With GW (G0W0 from PBE), we obtain for HAlO2 [Pmn21, orthorhombic] a calculated band gap of 8.31 eV.
Calculations on La2SSe2 [P-6m2, hexagonal] with DFT-PBEsol yield a calculated band gap of 1.22 eV.
Calculations on GeSi5 [I-4m2] (at 1 GPa) with GW (G0W0 from PBE) yield a calculated band gap of 1.00 eV.
With r²SCAN+D3(BJ), we obtain for β-LiPb [Pm-3m, cubic] an elastic constant C44 of 18.60 GPa, a Poisson's ratio (Hill average) of 0.347, a longitudinal speed of sound in a polycrystal of 2.622 km/s, a transverse speed of sound in a polycrystal of 1.268 km/s and an elastic Debye temperature of 152.7 K.
Calculations on TaCo2Cu [P3m1, trigonal] with PW91 yield a density of states within about 0.2 eV of the Fermi level of 0.951 states/eV per atom, a mean Fermi velocity of 2.879 10⁵ m/s, a spin polarisation near the Fermi level of -47.60 % and a largest spin moment on one atom of 1.667 μB.
Calculations on a 2D form of carbon (uniaxial strain of +4% in the sheet plane, transverse to the shortest primitive vector, no Poisson relaxation) with GFN1-xTB (tight binding) (remark: without LO-TO splitting) yield a top optical phonon of 1419 cm⁻¹.
Calculations on Sr2HfMnO6 [P4/mmm] (at 15 GPa) with DFT-PBEsol (remark: not the ground state) yield a net moment of 0.30 μB per atom.
Calculations on WSSe [R3m, rhombohedral] (at a pressure of 3 GPa) with PBE+D3(BJ) yield a change in volume of -4.600 %.
With DFT-PBEsol, we obtain for HfNb3O8 [I-42m] (remark: doubtful) a density of states within about 0.4 eV of the Fermi level of 0.766 states/eV per atom.
With DFT (LDA), we obtain for InVSe4 [Cmmm, orthorhombic] (at a pressure of 5 GPa) a net moment of 0.08 μB per atom.
With HSE03, we obtain for 1T-HfS2 [P-3m1] (-3% biaxial strain in the (0001) plane, other dimensions held) a calculated band gap of 1.10 eV. In experiments on unstrained HfS2 (P-3m1), the band gap is 1.96 eV (indirect).
Calculations on Ga7PAs6 [R3m] with PET-MAD-S 1.6 (machine-learned potential) yield a volume of 22.4 Å³ per atom.
Calculations on RuMoN2 [P-3m1, trigonal] with DFT-PBE yield a density of states within about 0.2 eV of the Fermi level of 0.865 states/eV per atom and a mean Fermi velocity of 3.648 10⁵ m/s.
Calculations on HfNbTi2Si4 [Pmmm, orthorhombic] (ε_biax = -0.75% in the (100) plane) with DFT-PBEsol yield a lattice constant a of 3.649 Å, a lattice constant b of 4.422 Å, a lattice constant c of 7.515 Å, a density of 6.565 g/cm³, a mean distance to the nearest neighbour of 2.592 Å and a shortest distance from Hf to its first shell of neighbours of 2.683 Å.
Calculations on a sheet of GeSSe (on the lattice of SnSSe) with DFT-r2SCAN (remark: doubtful) yield an ionization potential of 7.04 eV.
With DFT-PBEsol, we obtain for CoMoGe2 [P21] (+2% uniaxial strain along [010]) a lattice constant a of 4.791 Å, a lattice constant b of 4.807 Å, a lattice constant c of 4.807 Å, a density of 9.004 g/cm³, a mean distance to the nearest neighbour of 2.411 Å and a shortest distance from Co to its first shell of neighbours of 2.361 Å.
Calculations on TaWO4 [Cmmm, orthorhombic] with DFT-PBE yield a lowest optical phonon at the zone centre (negative if imaginary) of 123.3 cm⁻¹.
Calculations on HfSi5N8 [Pm, monoclinic] with GFN1-xTB (tight binding) (remark: doubtful) yield a mean electron mass of 6.02 electron masses.
Calculations on In4V2O7 [P-3m1, trigonal] with PBE+U yield a net moment of 0.00 μB per atom.
Calculations on La2Ni2I [P-6m2, hexagonal] (ε_biax = -2.25% in the (11-20) plane) with DFT-PBEsol yield a calculated band gap of 0.00 eV.
Calculations on In4O4SeTe [C2/m] with MACE-MPA-0 (machine-learned potential) yield a volume of 19.5 Å³ per atom.
Calculations on ordered Ge0.25Sn0.75C [Pmm2, orthorhombic] with r²SCAN+rVV10 yield a volume of 15.6 Å³ per atom.
Calculations on LuYAl2O6 [P-3m1, trigonal] with PBE+SOC yield a calculated smallest direct gap of 3.877 eV.
With DFT-PBEsol, we obtain for PbF2 [Fm-3m] (+2.4% biaxial strain in the (001) plane, other dimensions held) a mean electron mass of 0.70 electron masses.